Simulation summary

[PBE0-D3(BJ)/SMD//B3LYP-D4] the aqueous cleavage of the Ge-O bond of Ge(OH)3-OGe(OH)3 (a cluster model of GeO2) by water (helped by NH3), 3 further explicit waters, etchant at 1 mol/L, associative path (remark: this method missed its lab check): Gibbs energy of the reactant complex relative to the separated reactants (25 °C) = -1.5 kJ/mol, Gibbs energy of the first transition state relative to the separated reactants (Ge-O forms and H transfer, 25 °C) = 18.5 kJ/mol, Gibbs energy of the intermediate relative to the separated reactants (adduct, 25 °C) = 2.4 kJ/mol, Gibbs energy of the second transition state relative to the separated reactants (Ge-O breaks, 25 °C) = 29.5 kJ/mol, Gibbs energy of the product complex relative to the separated reactants (25 °C) = 7.2 kJ/mol
[ωB97X-D3(BJ)] gaseous SiF2(SH)⁻, singlet, anion of: difluoro(sulfanyl)silicon: zero-point energy = 0.379 eV, lowest harmonic wavenumber = 41 cm-1, highest harmonic wavenumber = 2761 cm-1
[PBE0-D3(BJ)//ωB97X-D3(BJ)] gaseous NiCl, name: nickel monochloride (remark: not checked against measurements): adiabatic ionization energy = 9.05 eV
[ωB97X-D3(BJ)] the product complex of the gas-phase silylation HfCl4 + SiH2Cl2 → Hf(SiHCl2)Cl3 + HCl, singlet: H-Cl distance (bond that the reaction forms) = 1.30 Å, H-Cl Mayer bond order (bond that the reaction forms) = 0.88
[DD-PBE0 on HSE06 geometries] hexagonal La2O3 (P-3m1), interstitial H next to interstitial O, charge 0, spin 1/2, about Cs symmetry, nucleus: O with 1 H at 1.47 Å and 4 La at 2.30 to 3.02 Å, part of the defect, 2.02 Å from the atom with the most spin (remark: this charge is never the stable one): isotropic ¹⁷O hyperfine coupling a = -102 MHz, axial ¹⁷O hyperfine coupling b (A∥ = a + 2b) = -70.9 MHz, quadrupole coupling eQVzz/h of ¹⁷O = -6.93 MHz, net spin on the atom (in its Voronoi cell) = 0.421 electrons
[transition-state theory on optB88-vdW//r²SCAN+rVV10] clean Ru(0001) surface, (cyclopentadienyl)tris(dimethylamido)hafnium adsorbed on a full inhibitor layer of benzaldehyde (bound by benzaldehyde → C7H5O* + ½ H2; 2.5 per nm²), 1.57 nm² cell, gas at 10 Pa (remark: not checked against measurements; with estimated vibrations): log10 of the equilibrium fractional coverage by the intact molecule, ignoring reactions (250 °C) = -4.8
[PBE0-D3(BJ) on r²SCAN+rVV10 geometries] carbon-doped oxide (SiCOH) with one CH3 per Si (amorphous Si22C22O33H66 model), one CH4 molecule, at one cell's bottleneck, centred 2.01 Å from the nearest atom of the undisturbed glass, closest contact H to H 2.11 Å (remark: not checked against measurements; the glass is a bond-switching model; what the saddle joins is unconfirmed; a lower path may be missing; the top is approximate, as no saddle converged): barrier to permeation (highest point of the easiest path through the glass, relative to the free gas) = 0.06 eV, barrier to diffusion (highest point of the easiest path through the glass, relative to the lowest site) = 0.31 eV
[rev-vdW-DF2] splitting of adsorbed SiCl2N(C(CH3)(NCH3))(CH3) into surface-bound SiCl2 and N,N'-dimethylacetamidinate fragments on the CoSi(100) face terminated by both cobalt and silicon, Me-amd: N,N'-dimethylacetamidinate (remark: not checked against measurements): reaction energy (each species adsorbed separately) = 0.17 eV
[LAK ΔSCF on r²SCAN geometries] In-Ga-Zn oxide (amorphous, 2:1:1 metal atomic ratio), O atom (neighbours Ga at 1.85 Å (which has 4 O), In at 2.10 Å (5 O), In at 2.17 Å (5 O); 2.63 Å from the defect) at an O vacancy holding one H (charge +1; as H on metal; the missing O was bonded to 2 In and 2 Zn; nearest metals Zn at 1.8 Å, Zn at 2.0 Å, In at 2.3 Å, In at 2.6 Å and Ga at 3.4 Å) (remark: not checked against measurements; a learned potential made the glass; without the cell's charged background, about 0.2 eV higher per unit of positive charge): core-level O 1s binding-energy shift (relative to its element's mean in the defect-free film) = 0.66 eV
[ωB97M(2)//PBE0-D3(BJ)] gas-phase reaction La(tBu)Cl2 → LaCl2 + tBu (remark: not checked against measurements): bond dissociation enthalpy at 298 K = 248.7 kJ/mol
[r2SCAN] Mo substituting for Al at the Σ3 (112)[1-10] symmetric tilt grain boundary in CsCl-type RhAl, substituting for Al 1.3 Å from the boundary plane, one solute atom per 0.87 nm² (remark: not checked against measurements): segregation energy from a substitutional site in bulk RhAl (negative if bound) = -0.64 eV
[r²SCAN ΔSCF] diamond (carbon), tin at a substitutional site complexed with oxygen at a substitutional site, charge 0, atom: Sn with 1 O at 1.88 Å and 6 C at 1.90 to 2.49 Å, part of the defect (remark: such values missed their lab check, which had only other elements): core-level Sn 3d binding-energy shift (relative to Sn on C's site at charge 0) = 0.16 eV, initial-state part of the Sn 3d shift (relative to Sn on C's site at charge 0) = 0.06 eV, final-state (screening) part of the Sn 3d shift (relative to Sn on C's site at charge 0) = 0.10 eV